Formula	Space group	Case	Theory	Remark	Lattice thermal conductivity within one 100 nm grain (a) [W/(m K)]	Lattice thermal conductivity within one 100 nm grain (b) [W/(m K)]	Lattice thermal conductivity within one 100 nm grain (c) [W/(m K)]
TaIrMgO6	P4_2nm, tetragonal	evaluated at temperature T = 600 K	DFT-r2SCAN	-	3.4	3.4	3.0
Na4CdP2	R-3m	at 300 K	r2SCAN+rVV10	-	2.0	2.0	1.6
CaBa2P2	P2_1/c, monoclinic	evaluated at temperature T = 600 K	r2SCAN+rVV10	-	0.50	0.61	0.58
BeNaAs	P6_3/mmc, hexagonal	evaluated at temperature T = 600 K	DFT-r2SCAN	-	4.5	4.5	1.0
VCa2O3	P-3m1, trigonal	evaluated at temperature T = 600 K	r2SCAN+U	-	9.4	9.4	7.1
ZrSiTe4	Cmc2_1, orthorhombic	evaluated at temperature T = 300 K	r2SCAN+rVV10	-	5.6	0.52	1.7
CaZnAsF	P4/nmm	at 300 K	DFT-r2SCAN	-	3.5	3.5	1.3
stillwellite-type SrBPO5	-	evaluated at temperature T = 300 K	DFT-r2SCAN	-	0.92	0.92	3.1
ZnMgGeO4	P4_122, tetragonal	evaluated at temperature T = 300 K	DFT-r2SCAN	-	7.7	7.7	8.6
CoAuO2	P63/mmc	at 300 K	r2SCAN+U	-	48	48	16
Cu2Mg2Ca3Sb4	P-3m1, trigonal	evaluated at temperature T = 600 K	r2SCAN+rVV10	-	1.5	1.5	0.68
ordered GaSe0.5S0.5	P-3m1, trigonal	evaluated at temperature T = 300 K	r2SCAN+rVV10	-	13	13	0.68
Ca4SrP8	C2/m, monoclinic	evaluated at temperature T = 600 K	DFT-r2SCAN	-	1.7	1.4	2.0
AlIn4AgTe8	P-42m, tetragonal	evaluated at temperature T = 300 K	r2SCAN+rVV10	-	1.4	1.4	0.62
m-MgB12C2	-	evaluated at temperature T = 300 K	DFT-r2SCAN	-	22	14	21
Sn9TiO20	C2/m, monoclinic	evaluated at temperature T = 600 K	DFT-r2SCAN	-	8.2	7.6	7.1
Ca4HoO10B3	Cm, monoclinic	evaluated at temperature T = 300 K	DFT-r2SCAN	-	1.4	1.3	1.9
Bi2ErO4I	P4/mmm, tetragonal	evaluated at temperature T = 300 K	DFT-r2SCAN	-	5.6	5.6	0.80
orthorhombic perovskite RhNdO3	-	evaluated at temperature T = 600 K	DFT-r2SCAN	-	3.3	3.0	2.8
As2Se2S	C2/m, monoclinic	evaluated at temperature T = 300 K	r2SCAN+rVV10	-	0.46	2.5	0.65
MgBaAsF	P4/nmm, tetragonal	evaluated at temperature T = 300 K	DFT-r2SCAN	-	4.7	4.7	1.2
TiRhBiO6	P312, trigonal	evaluated at temperature T = 600 K	DFT-r2SCAN	metallic, and in good metals electrons carry most of the heat; the lattice part leaves out scattering by electrons, so may be too high	2.2	2.2	2.1
Pd3MgO6	Cmmm, orthorhombic	evaluated at temperature T = 600 K	DFT-r2SCAN	-	6.9	6.1	9.2
ZnMn2O6	P-31m	at 300 K	r2SCAN+U	metallic, and in good metals electrons carry most of the heat; the lattice part leaves out scattering by electrons, so may be too high	5.9	5.9	2.9